Simulation summary

According to transition-state theory on PBEsol with r2SCAN+rVV10's prefactor, a single Pt atom adsorbed at a close-packed step of Ag(100) (remark: the same calculation in r2SCAN+rVV10 missed its lab check on barriers; the adatom is metastable, as it's lower once it enters or rearranges the surface) has a step-edge diffusion hop rate per path along the lower side of the step at 25 °C of 150 s⁻¹, a step-edge diffusion hop rate per path along the lower side of the step at 100 °C of 17000 s⁻¹, a step-edge diffusion hop rate per path along the lower side of the step at 250 °C of 3.8e+06 s⁻¹ and a step-edge diffusion hop rate per path along the lower side of the step at 400 °C of 7.6e+07 s⁻¹. According to transition-state theory on RPBE with r2SCAN+rVV10's prefactor, the Ti monomer at an A step (square microfacet) on Re(0001) (remark: the same calculation in r2SCAN+rVV10 missed its lab check on barriers) has a step-edge diffusion hop rate per path along the lower side of the step at 25 °C of 1.1e+07 s⁻¹, a step-edge diffusion hop rate per path along the lower side of the step at 100 °C of 1.5e+08 s⁻¹, a step-edge diffusion hop rate per path along the lower side of the step at 250 °C of 3e+09 s⁻¹ and a step-edge diffusion hop rate per path along the lower side of the step at 400 °C of 1.6e+10 s⁻¹. At the transition-state theory on RPBE with PBEsol's prefactor level, a single In adatom at a B step (with a triangular microfacet) of Pt(111) (remark: the same calculation in r2SCAN+rVV10 missed its lab check on barriers) shows a step-edge diffusion hop rate per path along the lower side of the step at 25 °C of 1e+09 s⁻¹, a step-edge diffusion hop rate per path along the lower side of the step at 100 °C of 4.6e+09 s⁻¹, a step-edge diffusion hop rate per path along the lower side of the step at 250 °C of 2.4e+10 s⁻¹ and a step-edge diffusion hop rate per path along the lower side of the step at 400 °C of 6.2e+10 s⁻¹. At the transition-state theory on r2SCAN+rVV10 with PBEsol's prefactor level, a single Sn atom adsorbed at a close-packed step of Ta(110) (remark: this method missed its lab check on barriers; the slab's magnetism may be an artefact) shows a step-edge diffusion hop rate per path along the lower side of the step at 25 °C of 290000 s⁻¹, a step-edge diffusion hop rate per path along the lower side of the step at 100 °C of 6.9e+06 s⁻¹, a step-edge diffusion hop rate per path along the lower side of the step at 250 °C of 2.6e+08 s⁻¹ and a step-edge diffusion hop rate per path along the lower side of the step at 400 °C of 1.9e+09 s⁻¹. According to transition-state theory on PBEsol with r2SCAN+rVV10's prefactor, a single Mn atom adsorbed at a close-packed step of Al(100) (remark: the same calculation in r2SCAN+rVV10 missed its lab check on barriers; the adatom is metastable, as it's lower once it enters or rearranges the surface) has a step-edge diffusion hop rate per path along the lower side of the step at 25 °C of 110000 s⁻¹, a step-edge diffusion hop rate per path along the lower side of the step at 100 °C of 3.7e+06 s⁻¹, a step-edge diffusion hop rate per path along the lower side of the step at 250 °C of 1.9e+08 s⁻¹ and a step-edge diffusion hop rate per path along the lower side of the step at 400 °C of 1.7e+09 s⁻¹. At the transition-state theory on RPBE with PBEsol's prefactor level, a single Hf atom adsorbed at a close-packed step of V(110) (remark: the same calculation in r2SCAN+rVV10 missed its lab check on barriers) shows a step-edge diffusion hop rate per path along the lower side of the step at 25 °C of 1.2e+08 s⁻¹, a step-edge diffusion hop rate per path along the lower side of the step at 100 °C of 8e+08 s⁻¹, a step-edge diffusion hop rate per path along the lower side of the step at 250 °C of 7.2e+09 s⁻¹ and a step-edge diffusion hop rate per path along the lower side of the step at 400 °C of 2.4e+10 s⁻¹. According to transition-state theory on RPBE with PBEsol's prefactor, a single Sb atom adsorbed at a close-packed step of Rh(100) (remark: the same calculation in r2SCAN+rVV10 missed its lab check on barriers) has a step-edge diffusion hop rate per path along the lower side of the step at 25 °C of 1300 s⁻¹, a step-edge diffusion hop rate per path along the lower side of the step at 100 °C of 100000 s⁻¹, a step-edge diffusion hop rate per path along the lower side of the step at 250 °C of 1.4e+07 s⁻¹ and a step-edge diffusion hop rate per path along the lower side of the step at 400 °C of 2.2e+08 s⁻¹. At the transition-state theory on RPBE with r2SCAN+rVV10's prefactor level, isolated Sn(ads) at step B (triangular microfacet) of Zn(0001) (remark: the same calculation in r2SCAN+rVV10 missed its lab check on barriers; only a scale, as the barrier is under 3 kT) shows a step-edge diffusion hop rate per path along the lower side of the step at 400 °C of 7.6e+10 s⁻¹. According to transition-state theory on PBEsol with r2SCAN+rVV10's prefactor, a single Hf atom adsorbed at a close-packed step of W(110) (remark: the same calculation in r2SCAN+rVV10 missed its lab check on barriers) has a step-edge diffusion hop rate per path along the lower side of the step at 25 °C of 26 s⁻¹, a step-edge diffusion hop rate per path along the lower side of the step at 100 °C of 3900 s⁻¹, a step-edge diffusion hop rate per path along the lower side of the step at 250 °C of 1.2e+06 s⁻¹ and a step-edge diffusion hop rate per path along the lower side of the step at 400 °C of 2.8e+07 s⁻¹. According to transition-state theory on r2SCAN+rVV10 with PBEsol's prefactor, the In monomer at an A step (square microfacet) on Ru(0001) (remark: this method missed its lab check on barriers; the slab's magnetism may be an artefact) has a step-edge diffusion hop rate per path along the lower side of the step at 25 °C of 350000 s⁻¹, a step-edge diffusion hop rate per path along the lower side of the step at 100 °C of 8.3e+06 s⁻¹, a step-edge diffusion hop rate per path along the lower side of the step at 250 °C of 3.1e+08 s⁻¹ and a step-edge diffusion hop rate per path along the lower side of the step at 400 °C of 2.3e+09 s⁻¹. According to transition-state theory on PBEsol with r2SCAN+rVV10's prefactor, a single Pt adatom at an A step (with a square microfacet) of Cu(111) (remark: the same calculation in r2SCAN+rVV10 missed its lab check on barriers; the adatom is metastable, as it's lower once it enters or rearranges the surface) has a step-edge diffusion hop rate per path along the lower side of the step at 25 °C of 3100 s⁻¹, a step-edge diffusion hop rate per path along the lower side of the step at 100 °C of 190000 s⁻¹, a step-edge diffusion hop rate per path along the lower side of the step at 250 °C of 2.1e+07 s⁻¹ and a step-edge diffusion hop rate per path along the lower side of the step at 400 °C of 2.9e+08 s⁻¹. According to transition-state theory on PBEsol, a single Ir adatom at a close-packed step of Nb(110) (remark: the same calculation in r2SCAN+rVV10 missed its lab check on barriers; the adatom is metastable, as it's lower once it enters or rearranges the surface) has a step-edge diffusion hop rate per path along the lower side of the step at 25 °C of 340 s⁻¹, a step-edge diffusion hop rate per path along the lower side of the step at 100 °C of 29000 s⁻¹, a step-edge diffusion hop rate per path along the lower side of the step at 250 °C of 4.8e+06 s⁻¹ and a step-edge diffusion hop rate per path along the lower side of the step at 400 °C of 8.2e+07 s⁻¹. According to transition-state theory on r2SCAN+rVV10, a single Mn adatom at an A step (with a square microfacet) of Ir(111) (remark: this method missed its lab check on barriers) has a step-edge diffusion hop rate per path along the lower side of the step at 25 °C of 940 s⁻¹, a step-edge diffusion hop rate per path along the lower side of the step at 100 °C of 84000 s⁻¹, a step-edge diffusion hop rate per path along the lower side of the step at 250 °C of 1.4e+07 s⁻¹ and a step-edge diffusion hop rate per path along the lower side of the step at 400 °C of 2.5e+08 s⁻¹.